r2SCAN+rVV10 gives the reaction O-[C3H9Si]* + MoF6 → O-MoF5* + [C3H9Si]F at a full inhibitor layer of (dimethylamino)trimethylsilane (bound by SiMe3(NMe2) + H* → SiC3H9* + C2H7N; 2.7 per nm²), less one molecule per cell, on amorphous Al2O3 with 7.2 OH/nm² (1.11 nm² cell) (remark: not checked against measurements; an unconfirmed saddle; one patch of a glass that a learned potential made; the slab has a lower form) an apparent barrier (transition state vs. separated reactants) of 0.03 eV and an energy barrier with respect to the adsorbed state of 1.06 eV.

ωB97M-V//r2SCAN+rVV10 predicts that the reaction O-H* + Ru(dmbd)(CO)3 → O-Ru(CO)3(dmbd·H)* (Ru(dmbd)(CO)3 = tricarbonyl(2,3-dimethylbutadiene)ruthenium) at a full inhibitor layer of (dimethylamino)trimethylsilane (bound by SiMe3(NMe2) + H* → SiC3H9* + C2H7N; 0.7 per nm²) on methylated amorphous SiO2 (a model of SiOCH), with 2.8 Si-CH3 and 1.4 OH per nm² (1.45 nm² cell) (remark: not checked against measurements; an unconfirmed saddle; one patch of a glass that a learned potential made; the slab may have a lower form) has an apparent barrier (transition state vs. separated reactants) of 1.32 eV, an energy barrier with respect to the adsorbed state of 1.99 eV and an increase in TS energy caused by the inhibitor, relative to the uninhibited surface, each at its best site of 0.81 eV.

r2SCAN+rVV10 gives the reaction HfCp(NMe2)3 → C11H22HfN3* + H* (by C-H scission; HfCp(NMe2)3 = (cyclopentadienyl)tris(dimethylamido)hafnium) at a full inhibitor layer of acetylacetone (enol) (bound by Hacac → C5H7O2* + ½ H2; 2.5 per nm²), less one molecule per cell, on clean Ru(0001) surface (1.57 nm² cell) (remark: not checked against measurements) an apparent barrier (transition state vs. separated reactants) of -0.55 eV, an energy barrier with respect to the adsorbed state of 0.66 eV, an increase in TS energy caused by the inhibitor, relative to the uninhibited surface, each at its best site of 2.50 eV and a reaction energy with the products still adsorbed, referenced to the separated reactants of -1.19 eV.

PBE0-D3(BJ) on r2SCAN+rVV10 geometries gives the reaction Al-O + HF → Al-F + H-O of one molecule with one Al-O bond in amorphous Al2SiO5 (at one 1.75 Å bond picked as typical, with the attacked Al bonded to 4 O, and the leaving O to 3 Al at angles of 93° and 146° to the bond) (remark: barely checked against measurements; a learned potential made the glass; other bonds change too; probably about 0.2 eV too low, to judge by coupled cluster on molecules; the search is unsure in glasses with a metal; a higher saddle may lie on the way) a reaction barrier measured from the free molecule and the empty glass of 0.86 eV and a ΔE‡ relative to the molecule's lowest minimum beside the bond of 1.39 eV.

optB88-vdW//r2SCAN+rVV10 predicts that the reaction HfCl4 → HfCl3* + Cl* at a full inhibitor layer of benzotriazole (bound by benzotriazole → C6H5N3*; 2.0 per nm²), less one molecule per cell, on clean W(110) surface (1.48 nm² cell) (remark: not checked against measurements) has an apparent barrier (transition state vs. separated reactants) of -2.45 eV, an energy barrier with respect to the adsorbed state of 0.45 eV, an increase in TS energy caused by the inhibitor, relative to the uninhibited surface, each at its best site of 0.00 eV and a reaction energy with the products still adsorbed, referenced to the separated reactants of -2.45 eV.

rev-vdW-DF2//r2SCAN+rVV10 predicts that the reaction [C6H5N]H* + Ru(EtCp)2 → [C6H5N]Ru(EtCp)* + EtCpH (Ru(EtCp)2 = bis(ethylcyclopentadienyl)ruthenium) at a full inhibitor layer of aniline (bound by aniline + OH* → C6H6N* + H2O; 2.7 per nm²), less one molecule per cell, on amorphous TiO2 with 4.1 OH per nm² (1.46 nm² cell) (remark: not checked against measurements; an unconfirmed saddle; one patch of a glass that a learned potential made) has an apparent barrier (transition state vs. separated reactants) of 1.34 eV and an energy barrier with respect to the adsorbed state of 2.35 eV.

HSE06-D3(BJ)//r2SCAN+rVV10 gives the reaction Mo(CO)6 → Mo(CO)5* + CO at a full inhibitor layer of benzotriazole (bound by benzotriazole + NH2* → C6H4N3* + NH3; 3.4 per nm²) on a-Si3N4 slab terminated by NH2 (4.3 nm⁻²) and NH (4.3 nm⁻²) (1.16 nm² cell) (remark: not checked against measurements; a higher saddle may lie on the way; from a constrained structure, not a true saddle; its edge-sharing tetrahedra may be unusually reactive; one patch of a glass that a learned potential made; the constraint may raise the top; the slab has a lower form) an apparent barrier (transition state vs. separated reactants) of 2.86 eV, an energy barrier with respect to the adsorbed state of 3.55 eV and an increase in TS energy caused by the inhibitor, relative to the uninhibited surface, each at its best site of 2.37 eV.

r2SCAN+rVV10 gives the reaction Al-O + NH3 → Al-NH2 + H-O of one molecule with one Al-O bond in amorphous HfAl2O5 network (at one 1.85 Å bond picked as typical, with the attacked Al bonded to 5 O, and the leaving O to 3 Al at angles of 100° and 131° to the bond) (remark: barely checked against measurements; a learned potential made the glass; other bonds change too; probably about 0.2 eV too low, to judge by coupled cluster on molecules; the search is unsure in glasses with a metal) a reaction barrier measured from the free molecule and the empty glass of 2.56 eV.

ωB97M-V//r2SCAN+rVV10 with a CCSD(T) cluster correction gives the reaction Si-H* + SiH3(NSi2H6) → Si-SiH3* + disilazane on dimerized Si(100)-(2×1) surface saturated with one H atom per dimer atom (1.18 nm² cell) (remark: r2SCAN+rVV10 missed its lab check on barriers) an apparent barrier (transition state vs. separated reactants) of 1.28 eV.

r2SCAN on r2SCAN+rVV10 geometries predicts that the reaction Si-O + HF → Si-F + H-O of one molecule with one Si-O bond in a-SiOCN containing 11 at.% H (Si40O40N18C10H14 cell) (at one 1.62 Å bond picked as typical, with the attacked Si bonded to 3 O and 1 N, and the leaving O to 2 Si at an angle of 120° to the bond) (remark: barely checked against measurements; the glass is a bond-switching model; probably about 0.2 eV too low, to judge by coupled cluster on molecules; the attacked bond doesn't fully break; a higher saddle may lie on the way) has a reaction barrier measured from the free molecule and the empty glass of 1.22 eV and a ΔE‡ relative to the molecule's lowest minimum beside the bond of 1.59 eV.

r2SCAN on r2SCAN+rVV10 geometries gives the reaction Si-N + H2O → Si-OH + H-N of one molecule with one Si-N bond in hydrogenated silicon-rich silicon nitride (SRN, a-SiN:H, H atomic fraction 13%) represented by Si52N56H16 (at one 1.75 Å bond picked as typical, with the attacked Si bonded to 1 H and 3 N, and the leaving N to 3 Si at angles of 108° and 125° to the bond) (remark: barely checked against measurements; the glass is a bond-switching model; probably about 0.2 eV too low, to judge by coupled cluster on molecules; the attacked bond doesn't fully break) a reaction barrier measured from the free molecule and the empty glass of 1.49 eV.

PBE0-D3(BJ) on r2SCAN+rVV10 geometries predicts that the reaction Al-O + H2O → Al-OH + H-O of one molecule with one Al-O bond in amorphous Al3O3N (at one 1.72 Å bond picked as typical, with the attacked Al bonded to 3 O and 1 N, and the leaving O to 3 Al at angles of 109° and 144° to the bond) (remark: barely checked against measurements; a learned potential made the glass; other bonds change too; probably about 0.2 eV too low, to judge by coupled cluster on molecules; the search is unsure in glasses with a metal; the attacked bond doesn't fully break; includes a lasting rearrangement of the glass) has a reaction barrier measured from the free molecule and the empty glass of 1.42 eV.